Calculated properties

Pr2Os2I (P63/mmc) by r2SCAN+rVV10 -> formation enthalpy -0.63 eV/atom
lithium tantalum selenide Li3TaSe4 (I-43m) by HSEsol -> formation enthalpy -1.16 eV/atom
KNb6Ga2Sn2Sb4 (P6/mmm) by r2SCAN+rVV10 -> formation enthalpy -0.17 eV/atom
MgBe2(PO4)2 (C2/c) by PBE0 -> formation enthalpy -2.66 eV/atom
ordered Cd0.125Zn0.875P2 (Pc) by r2SCAN+rVV10 -> formation enthalpy -0.29 eV/atom
barium tantalum oxide BaTa2O6 (Fm-3m) by hybrid DFT (HSE06) -> formation enthalpy -3.05 eV/atom
intermetallic ScMgV2Al3 (P-6m2) by DFT (r2SCAN) -> formation enthalpy -0.18 eV/atom
zirconium niobium carbide ZrNb2C2 (Fddd) by DFT (r2SCAN) -> formation enthalpy -0.70 eV/atom